Calculated properties

Compound & Symmetry & System & Theory & Remark & E$_{surf}$ [J/m2] \\
\hline
(010)-oriented W$_{2}$GeSi$_{3}$ surface & Amm2 & 6.9 Å thick & SevenNet-l3i5 (machine-learned potential) & - & 1.63 \\
(010)-oriented Mg$_{2}$HgZnSe$_{4}$ surface & Cm & 4.2 Å thick & PBEsol & - & 0.31 \\
(100)-oriented In$_{2}$TeS surface & Pmn2$_{1}$ & 4.3 Å thick & PBE & - & 0.17 \\
(11$\bar{2}$0)-oriented CoNiCu surface & P3m1 & 3.7 Å thick & PET-OMat-S (machine-learned potential) & - & 2.19 \\
(010)-oriented In$_{3}$Al$_{2}$P$_{3}$As$_{2}$ surface & Cm & 6.1 Å thick & PET-OMat-S (machine-learned potential) & - & 0.64 \\
GaAl4P5 & I-4 & (100) surface, 17.3 Å film & PET-OMat-S (machine-learned potential) & - & 1.44 \\
(11$\bar{2}$0)-oriented Ge$_{3}$C surface & P3m1 & 7.2 Å thick & PBEsol & - & 0.55 \\
(001)-oriented Pd$_{2}$Au surface & Cmcm & 9.9 Å thick & MACE-MPA-0 (machine-learned potential) & - & 1.36 \\
zinc metastannate (ZnSnO$_{3}$) & C2/m & (001) surface plane, 15.3 Å thick & MACE-MPA-0 (machine-learned potential) & - & 0.84 \\
Ni2AuBi & Fm-3m & (110) surface, 4.4 Å film & PET-MAD-S 1.6 (machine-learned potential) & - & 0.63 \\
Nb2MoCN2 & P-6m2 & (11-20) surface, 8.9 Å film & rev-vdW-DF2 & doubtful: it includes the strain energy of another functional's geometry & 2.95 \\
HfTiO4 & P21 & (001) surface, 15.1 Å film & SevenNet-l3i5 (machine-learned potential) & - & 2.12 \\
(010)-oriented Al$_{4}$PAs$_{3}$ surface & Cm & 9.9 Å thick & PET-OMat-S+D3(BJ) (machine-learned potential) & - & 0.92 \\
arsenopyrite (iron arsenic sulfide) & - & (010) surface plane, 11.2 Å thick & SevenNet-l3i5 (machine-learned potential) & - & 1.00 \\
(010)-oriented CaSn surface & Cmcm & 16.9 Å thick & LDA & - & 0.51 \\
(110)-oriented Ru$_{3}$Ag surface & P4/mmm & 3.8 Å thick & PBE & doubtful: it includes the strain energy of another functional's geometry & 2.19 \\
NaNbO2 & P63/mmc & (11-20) surface, 4.5 Å film & SevenNet-0 (machine-learned potential) & - & 1.44 \\
(11$\bar{2}$0)-oriented SnGeSTe surface & R3m & 6.2 Å thick & PBEsol & - & 0.42 \\
(010)-oriented MoPAs surface & Cmc2$_{1}$ & 11.6 Å thick & PET-OMat-S (machine-learned potential) & - & 0.83 \\
(11$\bar{2}$0)-oriented AuNiPdSn surface & P3m1 & 4.0 Å thick & PBEsol & - & 1.12 \\
(101)-oriented Cs$_{2}$SnBr$_{2}$I$_{4}$ surface & I4/mmm & 20.5 Å thick & PET-OMat-S (machine-learned potential) & - & 0.02 \\
(001)-oriented orthorhombic chromium monoboride surface & - & 5.8 Å thick & PBEsol & doubtful & 4.35 \\
(110)-oriented B2 BeCo surface & - & 5.5 Å thick & PBE & - & 2.73 \\
(110)-oriented YSc$_{2}$In$_{2}$N$_{5}$ surface & I4mm & 4.7 Å thick & revTPSS & doubtful: it includes the strain energy of another functional's geometry & 1.02 \\